Within GFN1-xTB (tight binding), SiSn (space group Pmma) is found to have a B$_0$ of 70 GPa.
Within PET-OMat-S (machine-learned potential), Cd$_4$O$_4$PY (space group P4/mmm) is found to have a B$_0$ of 86 GPa.
Within SevenNet-0 (machine-learned potential), InAlN2 (space group P3m1) is found to have a B$_0$ of 165 GPa.
rock-salt GaAs (space group Fm-3m) was studied in PET-OMAD-S (machine-learned potential), where its B$_0$ equals 76 GPa. In the lab, GaAs (cubic, F-43m) shows a bulk modulus of 75 GPa.
Ge$_2$PdPt$_5$Si (space group Amm2) was studied in MACE-MPA-0 (machine-learned potential), where its B$_0$ equals 197 GPa.
Hg$_2$Te$_3$Zn (space group C2) was studied in PET-OMat-S (machine-learned potential), where its B$_0$ equals 16 GPa.
CHf$_4$N$_4$Zr (space group R3m) was studied in SevenNet-l3i5 (machine-learned potential), where its B$_0$ equals 259 GPa.
Within GGA-PBEsol, Ga$_3$P$_2$Sb (space group P3m1) is found to have a B$_0$ of 69 GPa.